O<sub>6</sub>V<sub>2</sub>Zn (space group C2), neutral Zn monovacancy (v<sub>Zn</sub>), 36-atom cell, from the pure elements by DFT-PBEsol → ΔE<sub>f</sub> 6.36 eV
SnSiO4 (space group P-421m), neutral Si vacancy, 24-atom cell, from the pure elements by DFT (r2SCAN) → ΔE<sub>f</sub> 14.52 eV
Ga4Te3Se (space group P3m1), neutral Ga vacancy (site 2 of 4), 32-atom cell, from the pure elements by DFT (LDA) (remark: doubtful: it includes the strain energy of another functional's geometry) → ΔE<sub>f</sub> 1.89 eV
MoSSe (space group P-6m2), neutral S monovacancy (V<sub>S</sub>), 24-atom cell, from the pure elements by vdW-DF-cx (remark: doubtful: it includes the strain energy of another functional's geometry) → ΔE<sub>f</sub> 3.54 eV
SSe<sub>3</sub>W<sub>2</sub> (space group Pmn2<sub>1</sub>), neutral antisite S on the W sublattice (S<sub>W</sub>) (next to 6 Se), 24-atom cell, from the pure elements by optB88-vdW (remark: doubtful: it includes the strain energy of another functional's geometry) → ΔE<sub>f</sub> 4.57 eV
marcasite P<sub>2</sub>Ru, neutral Ru monovacancy (V<sub>Ru</sub>), 24-atom cell, Ru-rich by MACE-MPA-0 (machine-learned potential) → ΔE<sub>f</sub> 3.81 eV
Al<sub>2</sub>As<sub>3</sub>In<sub>4</sub>Sb<sub>3</sub> (space group P1), neutral As monovacancy (V<sub>As</sub>) (site 2 of 3), 24-atom cell, from the pure elements by PBE+D3(BJ) (remark: doubtful: it includes the strain energy of another functional's geometry) → ΔE<sub>f</sub> 2.54 eV
BiNa<sub>3</sub>Se<sub>4</sub> (space group I-43m), neutral antisite Se on the Bi sublattice (Se<sub>Bi</sub>), 32-atom cell, from the pure elements by DFT (LDA) → ΔE<sub>f</sub> 0.78 eV
HfTiO4 (space group I-4m2), neutral Hf vacancy, 30-atom cell, from the pure elements by PET-OMat-S (machine-learned potential) → ΔE<sub>f</sub> 16.51 eV
HfSSe (space group P2<sub>1</sub>/m), neutral antisite Se on the S sublattice (Se<sub>S</sub>), 24-atom cell, from the pure elements by PBE+D3(BJ) → ΔE<sub>f</sub> 0.56 eV
AlAs<sub>2</sub>Ga<sub>3</sub>P<sub>2</sub> (space group P3m1), neutral antisite P on the Ga sublattice (P<sub>Ga</sub>) (next to 4 As), 32-atom cell, from the pure elements by DFT-PBEsol (remark: doubtful) → ΔE<sub>f</sub> 2.17 eV
D023 Al<sub>3</sub>Zr (space group I4/mmm), neutral antisite Al on the Zr sublattice (Al<sub>Zr</sub>), 40-atom cell, Al-rich by PET-OMAD-S (machine-learned potential) → ΔE<sub>f</sub> 0.53 eV
Ta2NbSi6 (space group C222), neutral Nb vacancy, 36-atom cell, from the pure elements by optB88-vdW (remark: doubtful: it includes the strain energy of another functional's geometry) → ΔE<sub>f</sub> 3.31 eV
Zr2InC MAX phase (space group P63/mmc), neutral In vacancy, 32-atom cell, from the pure elements by DFT-PBE (remark: doubtful: it includes the strain energy of another functional's geometry) → ΔE<sub>f</sub> 2.49 eV
BiSbSnTe<sub>4</sub> (space group R3m), neutral Sn monovacancy (V<sub>Sn</sub>), 28-atom cell, from the pure elements by rev-vdW-DF2 → ΔE<sub>f</sub> 1.29 eV
pyrite-type As<sub>2</sub>Ni (space group Pa-3), neutral Ni monovacancy (V<sub>Ni</sub>), 24-atom cell, As-rich by DFT (LDA) (remark: doubtful: it includes the strain energy of another functional's geometry) → ΔE<sub>f</sub> 2.23 eV
alpha-MoSi2 (space group I4/mmm), neutral Si vacancy, 27-atom cell, Mo-rich by DFT-PBEsol → ΔE<sub>f</sub> 2.48 eV
rock-salt GaN (space group Fm-3m), neutral N interstitial, 32-atom cell, Ga-rich by MACE-MPA-0 (machine-learned potential) → ΔE<sub>f</sub> 2.41 eV
BaPbNb2O6 (space group Fm-3m), neutral Ba interstitial, 30-atom cell, from the pure elements by DFT-PBE (remark: doubtful: it includes the strain energy of another functional's geometry) → ΔE<sub>f</sub> 9.24 eV
C<sub>3</sub>NbTa<sub>2</sub> (space group P-3m1), neutral C interstitial (C<sub>i</sub>), 24-atom cell, from the pure elements by optB88-vdW (remark: doubtful: it includes the strain energy of another functional's geometry) → ΔE<sub>f</sub> 5.47 eV
HfTi2N3 (space group P-3m1), neutral N vacancy (next to 3 Hf and 3 Ti), 24-atom cell, from the pure elements by DFT-PBEsol → ΔE<sub>f</sub> 3.31 eV
Bi<sub>2</sub>S<sub>3</sub>Sb<sub>2</sub>Te<sub>3</sub> (space group Cm), neutral S monovacancy (V<sub>S</sub>) (site 1 of 3), 30-atom cell, from the pure elements by PET-OMat-S+D3(BJ) (machine-learned potential) → ΔE<sub>f</sub> 1.98 eV
MgTe<sub>2</sub>Zn (space group P3m1), neutral Zn monovacancy (V<sub>Zn</sub>), 36-atom cell, from the pure elements by PET-OMAD-S (machine-learned potential) (remark: doubtful: the cell isn't fully relaxed) → ΔE<sub>f</sub> 2.17 eV
Pt<sub>2</sub>Si<sub>3</sub> (space group P6<sub>3</sub>/mmc), neutral antisite Pt on the Si sublattice (Pt<sub>Si</sub>) (4-fold site), 30-atom cell, Si-rich by MACE-MPA-0 (machine-learned potential) → ΔE<sub>f</sub> 1.71 eV